Simulation summary

| formula | system | theory | remark | barrier height ΔE‡ above the adsorbed pre-reaction complex [eV] | energy of the transition state with respect to the infinitely separated reactants [eV] | reverse barrier [eV] |
|---|---|---|---|---|---|---|
| (10-10) α-quartz SiO2 bearing 7.6 vicinal OH groups per nm² | etch step (*O)3Si(OH) + HCl(g) → (*O)2SiCl(OH) + *OH (HCl breaking the Si-O back bond), 1.31 nm² cell | HSE06-D3(BJ)//r2SCAN+rVV10 with a ωB97M-V cluster correction | r2SCAN+rVV10 missed its lab check on barriers | 2.21 | 1.81 | 0.73 |